wurtzite AlN with Zn on 16.7% of the cation sites and Zr on 16.7% of the cation sites, (0001) film at -2% biaxial strain, one quasi-random Al32Zn8Zr8N48 cell, uniform polarization reversal through the layered hexagonal structure / r2SCAN+rVV10 / average anion displacement during polarization switching, measured against the cations: 1.242 angstrom / effective charge of an anion over its travel: -2.91 e
acetylacetonate release Rh(C<sub>2</sub>H<sub>4</sub>)<sub>2</sub>(acac)* → Rh(C<sub>2</sub>H<sub>4</sub>)<sub>2</sub>* + acac* on rhodium (100), acac: acetylacetonate / harmonic transition-state theory on rev-vdW-DF2 (remark: this method missed its lab check on barriers; DFT didn't follow the whole path) / log10(k<sub>1</sub>/s⁻¹), forward step, T = 200 °C: 5.9 / log10(k<sub>1</sub>/s⁻¹), forward step, T = 300 °C: 7.3 / log10(k<sub>1</sub>/s⁻¹), forward step, T = 400 °C: 8.3 / log10 of the reverse rate constant in s⁻¹ at 300 °C, per site at unit coverages: -0.8 / log10 of the reactive uptake coefficient per gas-surface collision at T = 300 °C: 0.0
interstitial Ir in amorphous AlN, q = 0 e, averaged over the simulation cells / r²SCAN (remark: not checked against measurements; a learned potential made the glass; a lower path may be missing) / migration barrier over 10 Å from the lowest-energy site: 3.79 eV
adsorbed 5-atom Co cluster on the clean hexagonal La<sub>2</sub>O<sub>3</sub> (0001) facet, unreacted with the surface / GGA-PBEsol (remark: the same calculation in r2SCAN+rVV10 missed its lab check) / energy of the heaped or upright form relative to the flat-lying form: -0.30 eV